{"formula": "Ba2OsN2", "sg": "I4/mmm", "xc": "MACE-MPA-0 (machine-learned potential)", "ΔH_f [eV atom⁻¹]": -0.41}
{"formula": "tetragonal PtPdLiGa", "sg": "P4mm", "xc": "PBEsol", "cell volume per atom [Å3/atom]": 13.4}
{"formula": "cubic LiNbIrTl", "sg": "F-43m", "xc": "RPA@r2SCAN", "remark": "doubtful: it includes the strain energy of another functional's geometry", "ΔH_f [eV atom⁻¹]": -0.22}
{"formula": "tetragonal TaRhCoHg", "sg": "I-4m2", "xc": "SevenNet-0 (machine-learned potential)", "remark": "doubtful: it relaxed to a cell whose proportions differ from the given one's by over 8%", "second-order elastic constant C44 [GPa]": 53.96, "Poisson's ratio (Hill)": 0.455, "polycrystalline P-wave velocity [km/s]": 4.028, "polycrystalline transverse sound velocity [km/s]": 1.152, "Θ_D (elastic) [K]": 155.9}
{"formula": "hexagonal Zr4SnC2Sb", "sg": "P-6m2", "xc": "PET-OMat-S (machine-learned potential)", "G_H [GPa]": 69.46, "Hill-averaged Young's modulus [GPa]": 176.3, "second-order elastic constant C11 [GPa]": 205.9, "second-order elastic constant C12 [GPa]": 81.95, "second-order elastic constant C13 [GPa]": 89.15, "second-order elastic constant C33 [GPa]": 213.5}
{"formula": "LaYRh2In4", "sg": "C2/m", "xc": "PBEsol", "N(E) within ~0.4 eV of E_F [states/eV per atom]": 0.510}
{"formula": "tetragonal Tl2BaPtO4", "sg": "I-4m2", "case": "on the lattice of K2BaPtO4", "xc": "r2SCAN+rVV10", "remark": "doubtful: a missing or small moment may come from starting with too little spin, or none", "N(E) within ~0.2 eV of E_F [states/eV per atom]": 1.167}
{"formula": "monoclinic V3Si5Ge", "sg": "C2", "xc": "r²SCAN", "avg. NN distance at the V site (10 neighbors) [angstrom]": 2.587}
{"formula": "rhombohedral LiIr2AuO6", "sg": "R3", "xc": "MACE-MPA-0 (machine-learned potential)", "G_H [GPa]": 45.31, "Hill-averaged Young's modulus [GPa]": 124.8, "second-order elastic constant C11 [GPa]": 248.9, "second-order elastic constant C12 [GPa]": 154.6, "second-order elastic constant C13 [GPa]": 141.3, "second-order elastic constant C33 [GPa]": 182.2}
{"formula": "monoclinic NbAu6Ag", "sg": "C2/m", "case": "-3.6% uniaxial strain along [001], other dimensions held", "xc": "r²SCAN", "N(E) within ~0.2 eV of E_F [states/eV per atom]": 0.419, "total energy per atom referenced to zero strain [meV atom⁻¹]": 14.44, "longitudinal stress in uniaxial tension (+) or compression (−) [GPa]": -7.569}
{"formula": "CoPtNi", "sg": "P3m1", "xc": "EAM (force field)", "cell volume per atom [Å3/atom]": 12.2}
{"formula": "tetragonal Ti2TaW5", "sg": "P4_2/mmc", "xc": "PET-MAD-S 1.6 (machine-learned potential)", "lowest optical-branch frequency at the BZ center (negative for an imaginary mode) [1/cm]": 113.9}
{"formula": "orthorhombic In4GaScP6", "sg": "Pmm2", "xc": "PET-OMAD-S (machine-learned potential)", "cell volume per atom [Å3/atom]": 24.5}
{"formula": "tetragonal lead(II) tungstate (PbWO4)", "sg": "I4_1/amd", "xc": "r²SCAN", "second-order elastic constant C13 [GPa]": 51.38, "second-order elastic constant C33 [GPa]": 141.5, "second-order elastic constant C44 [GPa]": 15.15, "Poisson's ratio (Hill)": 0.386, "polycrystalline P-wave velocity [km/s]": 3.630, "polycrystalline transverse sound velocity [km/s]": 1.564}
{"formula": "tetragonal NbRu5CoAl5", "sg": "I-4m2", "xc": "PBEsol", "cell volume per atom [Å3/atom]": 13.3}
{"formula": "Sr3Sc2O6", "sg": "I4/mmm", "case": "+2.25% shear strain between [100] and [001]", "xc": "GW (G₀W₀@r2SCAN)", "calculated band gap E_g [eV]": 4.07}
{"formula": "Cs2TiF2Br4", "sg": "C2/m", "xc": "vdW-DF-cx", "harmonic average of the effective mass of holes over crystal directions [m_e]": 1.162}
{"formula": "SO3", "sg": "P-421c", "case": "at 2 GPa", "xc": "LC-ωPBE", "calculated minimum vertical band gap [eV]": 13.55}
{"formula": "GaFeTa2O8", "sg": "Cm", "xc": "r²SCAN", "ΔH_f [eV atom⁻¹]": -2.60}
{"formula": "orthorhombic C5H5NO3", "sg": "Pnma", "case": "at 2 GPa", "xc": "SevenNet-0+D3(BJ) (machine-learned potential)", "remark": "without LO-TO splitting", "highest phonon wavenumber at q = 0 (without LO–TO splitting) [1/cm]": 3296}
{"formula": "tetragonal MnRh2Cd4", "sg": "P4/mmm", "xc": "r²SCAN", "a-axis length [angstrom]": 4.449, "c-axis lattice parameter [angstrom]": 6.564, "mass density [g/cc]": 9.080, "mean distance to the closest neighbouring atom [angstrom]": 2.737}
{"formula": "triclinic Cu3AgHf2S4Se2", "sg": "P1", "xc": "r²SCAN", "effective mass of electrons [m_e]": 1.09}
{"formula": "tetragonal distrontium stannate (Sr2SnO4)", "sg": "P4_2/ncm", "xc": "PBEsol", "cell volume per atom [Å3/atom]": 14.9}
{"formula": "V6WFe", "sg": "Amm2", "xc": "HISS", "cell volume per atom [Å3/atom]": 12.9}